Simulation summary

- wurtzite GaN (space group P63mc), Cd on Ga's site next to Si on Ga's site, in its lowest form at each charge: DFT-HSE06 (remark: not checked against measurements) defect relaxation volume for q = 0 2.7 Å3, strain derivative of the formation energy in charge state 0 under tensile biaxial strain in the (001) plane -62 meV/%, rate of change of the formation energy with uniaxial-stress tensile strain along [100], q = 0, lowest value over orientations -36 meV/%, strain derivative of the defect formation energy for uniaxial stress along [100] (tensile strain positive), charge state 0, maximum over defect orientations -12 meV/%
- 4H-SiC (space group P63mc), As on Si's site next to B on C's site, in its lowest form at each charge: DFT-HSE06 (remark: not checked against measurements) relaxation volume in charge state +1 with the Fermi level at the valence band maximum 6.4 Å3, relaxation volume ΔV_rel of the +1 charge state, Fermi energy at the conduction band edge 6.8 Å3, biaxial strain coefficient of the formation energy ((001) plane, tensile strain positive) in charge state +1, Fermi energy at the valence-band maximum -167 meV/%, strain derivative of the defect formation energy for uniaxial stress along [100] (tensile strain positive), charge state +1, EF at the VBM, minimum over defect orientations -113 meV/%, maximum strain derivative of the defect formation energy over orientations, uniaxial tension along [100], charge state +1, Fermi level at the VBM -25 meV/%
- wurtzite aluminium nitride, magnesium incorporated on the aluminum sublattice neighboring hafnium incorporated on the aluminum sublattice (Mg_{Al}–Hf_{Al}), most stable configuration of each charge state: HSEsol (remark: not checked against measurements) relaxation volume in charge state -1 with the Fermi level at the valence band maximum 13.6 Å3, relaxation volume ΔV_rel of the -1 charge state, Fermi energy at the conduction band edge 6.7 Å3, biaxial strain coefficient of the formation energy ((001) plane, tensile strain positive) in charge state -1, Fermi energy at the valence-band maximum -437 meV/%, strain derivative of the defect formation energy for uniaxial stress along [100] (tensile strain positive), charge state -1, EF at the VBM, minimum over defect orientations -154 meV/%, maximum strain derivative of the defect formation energy over orientations, uniaxial tension along [100], charge state -1, Fermi level at the VBM -153 meV/%
- monoclinic HfO2 (space group P21/c), S on O's site next to Y on Hf's site, in its lowest form at each charge: DFT-HSE06 (remark: not checked against measurements) relaxation volume in charge state +3 with the Fermi level at the valence band maximum 17.4 Å3, relaxation volume ΔV_rel of the +3 charge state, Fermi energy at the conduction band edge 17.6 Å3, biaxial strain coefficient of the formation energy ((001) plane, tensile strain positive) in charge state +3, Fermi energy at the valence-band maximum -289 meV/%, strain derivative of the defect formation energy under uniaxial tension along [100], charge state +3, Fermi level at the VBM -144 meV/%
- alpha-aluminium oxide (space group R-3c), nitrogen incorporated on the oxygen sublattice neighboring chlorine incorporated on the oxygen sublattice (N_{O}–Cl_{O}), most stable configuration of each charge state: DD-r2SCAN (remark: not checked against measurements) relaxation volume in charge state +1 with the Fermi level at the valence band maximum 13.5 Å3, relaxation volume ΔV_rel of the +1 charge state, Fermi energy at the conduction band edge 21.6 Å3
- hafnium(IV) silicate (HfSiO4) (space group I41/amd), vacant oxygen site neighboring carbon incorporated on the oxygen sublattice (Va_{O}–C_{O}), in the lowest-energy configuration along its migration path: DD-r2SCAN (remark: a rival form or path lies close; not checked against measurements) relaxation volume in charge state -2 with the Fermi level at the valence band maximum 5.1 Å3, relaxation volume ΔV_rel of the -2 charge state, Fermi energy at the conduction band edge -2.7 Å3
- BN (space group F-43m), Be on B's site next to Mg on B's site, in its lowest form at each charge: DD-r2SCAN (remark: not checked against measurements) defect relaxation volume for q = 0 12.2 Å3, (dE_f/dε_∥)_min over orientations, (001) biaxial strain, tension positive, q = 0 -543 meV/%, max. slope of formation energy vs. (001) biaxial tensile strain across orientational variants of the defect, charge 0 -424 meV/%, rate of change of the formation energy with uniaxial-stress tensile strain along [110], q = 0, lowest value over orientations -282 meV/%, strain derivative of the defect formation energy for uniaxial stress along [110] (tensile strain positive), charge state 0, maximum over defect orientations -173 meV/%
- carbon (C) (space group Fd-3m), sulfur at a substitutional site neighboring aluminum at a substitutional site (S_{C}–Al_{C}), most stable configuration of each charge state: DD-r2SCAN defect relaxation volume for q = 0 18.1 Å3, (dE_f/dε_∥)_min over orientations, (001) biaxial strain, tension positive, q = 0 -1098 meV/%, max. slope of formation energy vs. (001) biaxial tensile strain across orientational variants of the defect, charge 0 -867 meV/%, rate of change of the formation energy with uniaxial-stress tensile strain along [110], q = 0, lowest value over orientations -724 meV/%, strain derivative of the defect formation energy for uniaxial stress along [110] (tensile strain positive), charge state 0, maximum over defect orientations -364 meV/%
- sphalerite zinc telluride, tin incorporated on the zinc sublattice (Sn_{Zn}), most stable configuration of each charge state: DD-r2SCAN (remark: not checked against measurements) relaxation volume in charge state +1 with the Fermi level at the valence band maximum 25.7 Å3, relaxation volume ΔV_rel of the +1 charge state, Fermi energy at the conduction band edge 42.6 Å3, biaxial strain coefficient of the formation energy ((001) plane, tensile strain positive) in charge state +1, Fermi energy at the valence-band maximum -75 meV/%, strain derivative of the defect formation energy under uniaxial tension along [110], charge state +1, Fermi level at the VBM -37 meV/%